NbRuCoGa (F-43m, no. 216)
functional: DFT (LDA)
remark: doubtful: it includes the strain energy of another functional's geometry
formation energy: -0.32 eV per atom

HfTiW2C3 (Cm, no. 8)
functional: PET-OMat-S (machine-learned potential)
formation energy: -0.54 eV per atom

Cs4CdZnPb2 (C2/m, no. 12)
functional: DFT-PBEsol
formation energy: -0.15 eV per atom

HgSnS (P21/m, no. 11)
functional: DFT-r2SCAN
remark: doubtful: it includes the strain energy of another functional's geometry
formation energy: -0.24 eV per atom

Li3YAs2 (P-3m1, no. 164)
functional: r2SCAN+SOC
formation energy: -1.17 eV per atom

Sr2RuPbO6 (P4/mmm)
functional: SevenNet-l3i5 (machine-learned potential)
formation energy: -1.64 eV per atom

GeBiTe3 (R-3, no. 148)
functional: DFT (LDA)
remark: doubtful: it includes the strain energy of another functional's geometry
formation energy: -0.11 eV per atom

Ba2Pd2SeS3 (Ima2, no. 46)
functional: DFT-PBEsol
formation energy: -1.26 eV per atom